First-principles data

formula, system, method, remark, O 1s XPS binding energy shift (initial-state approximation) referenced to the mean of all O sites in the defect-free film [eV], initial-state ΔBE(O 1s) vs. the same atom without the defect [eV]
amorphous InGaZnO4, "O atom (bonded to 1 In, 1 Ga and 1 Zn; 3.51 Å from the defect) at an O vacancy (charge 0; the missing O was bonded to 1 In, 1 Ga and 1 Zn; nearest metals In at 1.6 Å, Ga at 1.6 Å, Zn at 2.7 Å, Zn at 3.1 Å and Ga at 3.4 Å)", r2SCAN, not checked against measurements; a learned potential made the glass; with the core hole its sign may differ, -0.12, 0.12